[r2SCAN+rVV10 with HSE06 band edges] P21/c La2SiO5(010) on Pa-3 MgSe2(100): ΔEv (La2SiO5 relative to MgSe2) = -1.92 eV, ΔEc (La2SiO5 relative to MgSe2) = 1.66 eV
[r2SCAN+rVV10 with HSE06 band edges] Pm-3m CsCl(110) on I4/mmm Sm2O2Te(103) (remark: 4f levels left out): ΔEv (CsCl relative to Sm2O2Te) = -3.32 eV, ΔEc (CsCl relative to Sm2O2Te) = 1.24 eV
[r2SCAN+rVV10 with HSE06 band edges] ZnSnP2 (110)/Si (110): ΔEv (ZnSnP2 relative to Si) = -0.203 eV, ΔEc (ZnSnP2 relative to Si) = 0.398 eV
[r2SCAN+rVV10 with HSE06 band edges] BeO (10-10)/KF (100): ΔEv (BeO relative to KF) = 1.76 eV, ΔEc (BeO relative to KF) = 2.96 eV